{"compound": "wurtzite GaN", "space_group": "P63mc", "system": "Cu on Ga's site, charge 0, spin 1, about Cs symmetry, nucleus: Ga with 4 N at 1.94 to 1.95 Å, 3.23 Å from the atom with the most spin, mean of 2 alike", "method": "PBEsol on HSE06 geometries", "remark": "the isotropic part lacks core polarization", "isotropic ⁶⁹Ga hyperfine coupling a [MHz]": -19.1, "axial ⁶⁹Ga hyperfine coupling b (A∥ = a + 2b) [MHz]": -0.89}